the reaction RhCp(CO)2* + O* → RhCp(CO)* + CO2* on Rh(111) precovered with 10.2 O per nm² (surface cell area 1.57 nm²) was studied in rev-vdW-DF2 (remark: this method missed its lab check on clean surfaces' barriers), where its activation barrier from the separately adsorbed reactants equals 1.15 eV.

Si₂H₆* + F* → SiH₃SiH₂* + HF* on Mo(111) was studied in rev-vdW-DF2 (remark: this method missed its lab check; the path may rise further; only an estimate, as no saddle converged; further bonds break past the saddle), where its activation barrier from the separately adsorbed reactants equals 0.09 eV.

Within rev-vdW-DF2, the reaction Ru(PhEt)(chd)* + O* → Ru(cyclo[C(CHCH3)CHCHCHCHCH])(chd)* + OH* on Ru(0001) (PhEt: ethylbenzene, chd: 1,3-cyclohexadiene) (remark: this method missed its lab check) is found to have an activation barrier from the separately adsorbed reactants of 1.38 eV.

the reaction Ti(N(CH3)2)* + H* → Ti* + HN(CH3)2* on Al-terminated Al3Ti(110) was studied in RPBE//rev-vdW-DF2 (remark: the program warned about an electronic state; a lower minimum lies just before the saddle), where its activation barrier from the separately adsorbed reactants equals 1.40 eV.

Within r2SCAN+rVV10//rev-vdW-DF2, the reaction (MeCp)* + O* → cyclo[C(CH2)CHCHCHCH]* + OH* on Ir(111) (remark: the same calculation in rev-vdW-DF2 missed its lab check; the barrier may be too low, as DFT didn't follow the whole path) is found to have an activation barrier from the separately adsorbed reactants of 1.15 eV.

*AlH(CH₃)₂Cl + *TaCl₄ → *Al(CH₃)₂Cl + *TaHCl₄ on Al-terminated Al₃Ta(110) was studied in rev-vdW-DF2 (remark: this method missed its lab check; the program warned about an electronic state; the barrier may be too low, as DFT didn't follow the whole path; a much lower path may exist), where its activation barrier from the separately adsorbed reactants equals 1.50 eV.